{"compound": "RbLiGeF6", "space_group": "P312", "system": "(11-20) surface, 5.2 Å film", "method": "DFT (LDA)", "surface formation energy [J/m^2]": 0.38}
{"compound": "Nb2W2S7Te", "space_group": "P3m1", "method": "HSE06+D3(BJ)", "remark": "doubtful: the cells may differ in a second way, such as a distortion that only some of them made, so their differences needn't come from the stated change", "near-Fermi-level density of states (DOS, window half-width ≈ 0.4 eV) [states/eV per atom]": 0.313}
{"compound": "ZrTaMo14", "space_group": "Cmmm", "system": "neutral Mo vacancy (site 4 of 6), 32-atom cell", "method": "DFT-r2SCAN", "near-Fermi-level density of states (DOS, window half-width ≈ 0.4 eV) [states/eV per atom]": 0.587}
{"compound": "tetragonal ClF5Pb2", "space_group": "I4mm", "method": "DFT-r2SCAN", "orientationally averaged effective hole mass (harmonic average) [mₑ]": 0.848}
{"compound": "tetragonal Y2Cu7Al intermetallic", "space_group": "P-4m2", "system": "neutral Cu vacancy (site 2 of 5), periodic cell with 40 atoms", "method": "DFT-r2SCAN", "near-Fermi-level density of states (DOS, window half-width ≈ 0.4 eV) [states/eV per atom]": 0.497}
{"compound": "Hg5S3Se2", "space_group": "C2", "system": "(100) surface, 14.2 Å film", "method": "WC", "theoretical smallest valence-to-conduction band gap at the same k-point [eV]": 0.595}
{"compound": "monoclinic ordered LaP0.8Sb0.2", "space_group": "C2/m", "method": "DFT-PBEsol", "volume [Å^3/atom]": 28.0}
{"compound": "trigonal HfSe2Te2Zr", "space_group": "P-3m1", "system": "Se-site Bi (next to 3 Hf), 1 in every 16 substituted", "method": "rVV10", "substitution energy E_sub [eV]": 2.43}
{"compound": "Cd2Zn2S3Te", "space_group": "R3m", "system": "Cl substituting for Te, 1 in 4", "method": "DFT-r2SCAN", "substitution energy E_sub [eV]": -0.69}
{"compound": "orthorhombic chromium manganese carbide (CrMn2C)", "space_group": "Cmcm", "system": "neutral O interstitial, supercell size: 24 atoms, reference: pure elements", "method": "DFT (LDA)", "remark": "doubtful: it includes the strain energy of another functional's geometry", "E_form [eV]": -1.10}
{"compound": "hexagonal Ti6ZnBi intermetallic", "space_group": "P-6m2", "system": "neutral Ti vacancy (site 2 of 2), supercell size: 24 atoms, reference: pure elements", "method": "DFT-r2SCAN", "E_form [eV]": 1.45}
{"compound": "tetragonal Zr4NbZn5 intermetallic", "space_group": "P4/mmm", "method": "DFT-PBEsol", "remark": "doubtful: the cell is unstable against strain in DFT", "single-crystal elastic constant C11 [GPa]": 105.4, "single-crystal elastic constant C12 [GPa]": 154.6, "single-crystal elastic constant C13 [GPa]": 110.2, "single-crystal elastic constant C33 [GPa]": 149.2, "single-crystal elastic constant C44 [GPa]": 66.89}
{"compound": "rhombohedral hafnium vanadium molybdenum oxide (HfV2MoO6)", "space_group": "R3", "system": "vanadium-site Ta (site 1 of 2), 1 in every 8 substituted", "method": "DFT-r2SCAN", "remark": "doubtful: two programs disagree under PBEsol", "substitution energy E_sub [eV]": -4.51}
{"compound": "monoclinic barium copper oxide (Ba2CuO3)", "space_group": "C2/m", "method": "MACE-MPA-0 (machine-learned potential)", "volume [Å^3/atom]": 17.5}
{"compound": "orthorhombic beryllium magnesium zinc sulfide (Be2MgZn5S8)", "space_group": "Amm2", "method": "DFT-HSE06", "mixing enthalpy with respect to I-42m BeZn3S4 and I-42m BeMg3S4 [meV atom⁻¹]": 0.773}
{"compound": "trigonal F2O6P2Zr", "space_group": "P-3m1", "system": "2D sheet, 1 ML", "method": "DFT (LDA)", "E_vac − E_CBM [eV]": 3.94}
{"compound": "In5Ga2P3As4", "space_group": "Cm", "system": "neutral As vacancy (site 2 of 4), 42-atom cell", "method": "TM", "remark": "doubtful: the moment doesn't fit the electron count, so bands are partly filled on this k-mesh", "total spin moment per cell [μB]": 0.556, "highest spin magnetic moment among all atomic sites [μB]": 0.065}
{"compound": "tetragonal V4W3Cr intermetallic", "space_group": "P4/mmm", "system": "(110) surface plane, t_film = 10.7 Å", "method": "HISS", "theoretical energy band gap [eV]": 0.00}
{"compound": "cubic Li9NS3", "space_group": "Pm-3m", "method": "DD-r²SCANH", "theoretical widest band gap in the vicinity of the Fermi level [eV]": 4.438, "theoretical energy separation between the highest filled and lowest empty states [eV]": 4.438}
{"compound": "D022 NbAl3", "space_group": "I4/mmm", "system": "Na substituting for Al (site 2 of 2), 2.08% Na", "method": "DFT-r2SCAN", "near-Fermi-level density of states (DOS, window half-width ≈ 0.4 eV) [states/eV per atom]": 0.223}
{"compound": "L21 AlNbRu2", "system": "Al-site Ag, 25% Ag-doped", "method": "DFT-r2SCAN", "cell parameter a [Å]": 6.182, "average bond length at the dopant site (8 nearest neighbors) [Å]": 2.733, "change in cell volume per atom [%]": 1.357}
{"compound": "monoclinic Mo4S6Se4Ta", "space_group": "Cm", "system": "Se-site I (site 2 of 4), 1 in every 8 substituted", "method": "DFT-r2SCAN", "near-Fermi-level density of states (DOS, window half-width ≈ 0.4 eV) [states/eV per atom]": 0.147}
{"compound": "HfTi3Al2C2", "space_group": "P3m1", "system": "Mg substituting for Ti (site 3 of 3), 1 in 12", "method": "MACE-MPA-0 (machine-learned potential)", "substitution energy E_sub [eV]": 2.12}
{"compound": "monoclinic nickel bismuth fluoride (NiBi2F8)", "space_group": "C2/m", "system": "2D sheet, 1 ML", "method": "r²SCAN+rVV10", "remark": "not the ground state", "highest spin magnetic moment among all atomic sites [μB]": 1.750}